Computed values

- bixbyite In2O3 in Ia-3, Ag on In's site, on the In site with 6 O neighbours at a mean 2.18 Å, net spin 1 μB at charge +1 and 0 μB at charge 0, in a metastable form at charge 0: HSE06 (+1/0) defect level above the top of the valence band 1.08 eV, donor ionization energy (+1/0) 1.52 eV
- HfZrO4 in Pc, C on O's site next to interstitial H, on the O site with 1 Hf + 2 Zr neighbours at a mean 2.11 Å, net spin 0 μB at charge +1 and 1 μB at charge 0: r2SCAN (remark: one charge is never the lowest (negative U); this method missed its lab check) (+1/0) defect level above the top of the valence band 2.29 eV, donor ionization energy (+1/0) 2.18 eV
- an extra Rh atom in amorphous Si4O5N2, mean over cells' lowest sites: r2SCAN (remark: not checked against measurements; a learned potential made the glass; inside a band) (+3/+2) defect level above the top of the valence band -1.23 eV
- cubic GaAl3P4 in P-43m, Sn-for-Al substitution, alloy with an ordered atomic arrangement: HSE06 + a hydrogenic model with r2SCAN's band mass (remark: this method missed its lab check) (+1/0) defect level above the top of the valence band 2.16 eV, donor ionization energy (+1/0) 0.15 eV
- S-site Ti in free-standing 2H-WS2 single layer: HSE06 (remark: a charge is only barely stable; such values missed their lab check) acceptor ionization energy (0/−1) 2.22 eV, (0/−1) defect level below the bottom of the conduction band 0.14 eV, CTL (0/-1) w.r.t. vacuum -3.90 eV
- cubic Y2O3 in Ia-3, Si-for-Y substitution, 6-coordinate Y site, mean Y–O bond length 2.28 Å, spin-only moments 1 μB (charge +2) and 0 μB (charge +1): HISS (remark: this method missed its lab check) (+2/+1) defect level above the top of the valence band 1.23 eV, (+2/+1) defect level below the bottom of the conduction band 5.19 eV
- InGaZnO4 in P2/m, Mg on Zn's site next to a vacancy of Zn, with its cations ordered, net spin 1 μB at charge +1 and 0 μB at charge 0: HSE06 (remark: one charge is never the lowest (negative U)) (+1/0) defect level above the top of the valence band 1.29 eV, donor ionization energy (+1/0) 1.73 eV
- quartz (SiO2) in P3221, B-for-Si substitution complexed with the Cu interstitial, total spin moment of 0 μB in the 0 charge state and 1 μB in the -1 charge state: r2SCAN (remark: one charge is never the lowest (negative U); this method missed its lab check) acceptor ionization energy (0/−1) 6.08 eV, (0/−1) defect level below the bottom of the conduction band 0.53 eV
- F adatom at the Se surface of suspended single-layer Janus 2H-WSSe: r2SCAN+rVV10 (remark: such values missed their lab check) (+1/0) defect level above the top of the valence band -0.18 eV, donor ionization energy (+1/0) 2.03 eV, CTL (+1/0) w.r.t. vacuum -5.84 eV, acceptor ionization energy (0/−1) 0.54 eV, (0/−1) defect level below the bottom of the conduction band 1.31 eV, CTL (0/-1) w.r.t. vacuum -5.13 eV
- ZrSiO4 in I41/amd, interstitial Ta: DD-RSH-CAM (remark: a lower state may be missing; spin-orbit coupling matters here, and is left out; less sure for a partly filled d or f shell; the carriers may be the host's own; a charge may not be stable; this method missed its lab check) (−2/−3) defect level above the top of the valence band 7.20 eV, (−2/−3) defect level below the bottom of the conduction band 0.80 eV
- cubic Ga7AlAs8 in F-43m, Sb-for-Al substitution, alloy with an ordered atomic arrangement: DD-RSH-CAM (remark: spin-orbit coupling matters here, and is left out) (+2/+1) defect level above the top of the valence band 0.89 eV, (+2/+1) defect level below the bottom of the conduction band 0.82 eV, (+1/0) defect level above the top of the valence band 1.25 eV, donor ionization energy (+1/0) 0.46 eV
- MgZnSe2 in P-4m2, Y on Zn's site, an ordered alloy: HSE06 + a hydrogenic model with r2SCAN's band mass (remark: the host's gap may be too narrow; this method missed its lab check) (+1/0) defect level above the top of the valence band 2.90 eV, donor ionization energy (+1/0) 0.04 eV
- wurtzite GaN in P63mc, Be-for-Ga substitution complexed with a Zn-for-Ga substitution, ground-state structure at each charge state q: DD-r2SCAN (remark: the pair may not be bound; not checked against measurements) (−1/−2) defect level above the top of the valence band 1.35 eV, d(ET − EV)/dp, -1/-2 level -1 meV/GPa, pressure coefficient of EC − ε(-1/-2) 38 meV/GPa
- sinoite (Si2N2O), B-for-Si substitution, total spin moment of 1 μB in the 0 charge state and 0 μB in the -1 charge state: r2SCAN (remark: this method missed its lab check) acceptor ionization energy (0/−1) 0.61 eV, (0/−1) defect level below the bottom of the conduction band 5.02 eV
- anatase TiO2 in I41/amd, vacancy of Ti, net spin 2 μB at charge 0 and 1 μB at charge -1, in a metastable form at charge -1: HISS (remark: one charge is never the lowest (negative U); this method missed its lab check) acceptor ionization energy (0/−1) 2.64 eV, (0/−1) defect level below the bottom of the conduction band 1.82 eV
- beta-Si3N4 in P63/m, P-for-Si substitution complexed with a P-for-Si substitution, total spin moment of 1 μB in the -1 charge state and 0 μB in the -2 charge state: r2SCAN (remark: it has rearranged away from the named sites; one charge is never the lowest (negative U); this method missed its lab check) (−1/−2) defect level above the top of the valence band 3.68 eV, (−1/−2) defect level below the bottom of the conduction band 1.31 eV